DFT results

When monoclinic Ni3Sn4(001)/cubic KH(100) is calculated with r2SCAN+rVV10 (remark: this method failed a lab check: work of separation), the W_sep is 0.62 J/m².

When cubic ZrRh3(100)/tetragonal YSi2(001) is calculated with r2SCAN+rVV10, the W_sep is 6.13 J/m², the closest atomic contact across the interface is 2.30 Å and the work function difference (ZrRh3 minus YSi2) is 0.33 eV.

We ran r2SCAN+rVV10 on monoclinic MoTe2(001)/tetragonal NbP(101) and found that its W_sep is 0.73 J/m², its closest atomic contact across the interface is 2.75 Å and its work function difference (MoTe2 minus NbP) is 0.24 eV.

We ran r2SCAN+rVV10 on orthorhombic Sb2S3(100)/cubic Cu3VSe4(110) and found that its W_sep is 0.47 J/m², its closest atomic contact across the interface is 2.20 Å and its interfacial dipole is -0.47 eV.